Computed values

compound	symmetry	functional	E_form [eV atom⁻¹]
SrTi₂O₂F₄	I4/mmm	r²SCAN	-3.69
LaReRh2Si2	Cmmm	r²SCAN	-0.76